formula; system; theory; remark; segregation energy from an interstitial site in bulk Cu (negative if bound) [eV]
nitrogen at a Σ = 27 (115)[1-10] symmetrical tilt boundary in an fcc copper bicrystal; interstitial site of lowest energy, 1 impurity atom per 1.00 nm²; r²SCAN; this method missed its lab check; -0.63